Simulation summary

Q: What does harmonic transition-state theory on RPBE//rev-vdW-DF2 give for CH₃NC(CH₂)NCH₃* → CH₃NCNCH₃* + CH₂* on Cl-precovered, Si-terminated CoSi₂(111) (5.4 Cl/nm²) (in-plane cell area 1.12 nm²) (remark: the surface itself rearranges; the layer rearranges into a lower form than its reference; the layer has a lower arrangement that the search missed; counts from the reactant's rearranged layer; the barrier may be too low, as DFT didn't follow the whole path)?
A: The lg(k_fwd/s⁻¹) at 200 °C is 3.6, the lg(k_fwd/s⁻¹) at 300 °C is 5.4, the lg(k_fwd/s⁻¹) at 400 °C is 6.7 and the 300 °C reverse rate constant per site at unit coverages, log10(k/s⁻¹) is 2.1.